Calculated properties

According to r2SCAN meta-GGA, an O atom (bonded to 3 In and 1 Zn; 2.66 Å from the defect) at an O vacancy (charge 0; the missing O was bonded to 3 In and 1 Zn; nearest metals In at 1.7 Å, Zn at 2.0 Å, In at 2.5 Å, In at 2.9 Å and In at 2.9 Å) in amorphous InGaZnO4 of low density (5.53 g/cm³) (remark: such values missed their lab check; a learned potential made the glass) has a quadrupole coupling C_Q of ¹⁷O of -3.38 MHz and a field-gradient asymmetry η of 0.85.